Simulation summary

Task: estimate the r²SCAN result for IrPd3B2 (Pm).
Answer: absorption of a small sphere in water (400 to 700 nm) 18 μm²/μm³ and absorption of a small sphere in water (700 to 1350 nm) 6.2 μm²/μm³

Q: What does r2SCAN+rVV10 give for Ga2SnTe4 (Cccm)?
A: The nearest neighbours (Ga–Te) is 2.62 Å and the nearest neighbours (Sn–Te) is 3.35 Å.